First-principles data

With r²SCAN+D3(BJ)-ATM, we obtain for K$_{2}$YO$_{6}$Cl (space group Fm$\bar{3}$m) (remark: doubtful) a hole mass (harmonic mean over directions) of 1.943 m_e.